Calculated properties

Q: What does r2SCAN with HSE06 band edges give for the V_Ag defect in AgMg₂GaS₄ (I4̄2m) (remark: further charges may be stable)?
A: The relaxation energy for electron capture in charge state 0 is 0.52 eV, the average phonon energy for electron capture in charge state 0 is 28 meV, the lower bound on the HR factor for electron capture at charge 0 is 18.3, the classical barrier for nonradiative electron capture in the 0 charge state is 2.31 eV, the peak emission energy E_em for electron capture at charge 0 (if radiative) is 2.18 eV and the emission FWHM at 300 K for electron capture in charge state 0 is 0.40 eV.